First-principles data

Task: estimate the r2SCAN+rVV10 result for the reaction O-Zr(NMe2)2(OH)* + H2O → O-Zr(NMe2)(OH)2* + HNMe2 (co-reactant's ligand exchange; following O-H* + Zr(NMe2)4 → O-Zr(NMe2)3* + HNMe2 and then O-Zr(NMe2)3* + H2O → O-Zr(NMe2)2(OH)* + HNMe2; the grafted Zr is bonded to one O and one OH of the surface) on α-cristobalite SiO2(101) slab with 4.9 single Si–OH groups per square nanometer of surface (1.63 nm² cell).
Answer: E_HOMO − E_vac of the slab after the reaction step with any gaseous product removed -5.60 eV, position of the reacted slab's lowest empty electronic state relative to E_vac after release of any product gas -1.55 eV and change in outward dipole moment per cell from the pre-reaction to the post-reaction surface (any gaseous product removed) 0.01 e Å

Task: estimate the r2SCAN+rVV10 result for the reaction O-TiCl3* + H2O → O-TiCl2(OH)* + HCl (co-reactant's ligand exchange; following O-H* + TiCl4 → O-TiCl3* + HCl; the grafted Ti is bonded to two O and one OH of the surface) on monoclinic ZrO2(001) hydroxylated to 7.5 bridging OH/nm² (1.07 nm² cell).
Answer: E_HOMO (slab, vs. vacuum, before reaction) -7.73 eV, lowest unoccupied orbital energy of the unreacted slab on the vacuum scale -4.77 eV, E_HOMO − E_vac of the slab after the reaction step with any gaseous product removed -7.60 eV and position of the reacted slab's lowest empty electronic state relative to E_vac after release of any product gas -4.27 eV